Calculated properties

an N vacancy with added 2 H near the interface of Si3N4 on Si(001), 2.1 Å into the amorphous Si3N4 from interface 1 by DFT-HSE06 (remark: one site in one model; the defect moves or rebonds away from this site; not checked against measurements) => energy released on binding 2 free H atoms at constant charge +1 4.16 eV, E$_{b}$(2 H), free-atom reference, positive if bound, E$_{F}$ at E$_{V}$(Si) 4.86 eV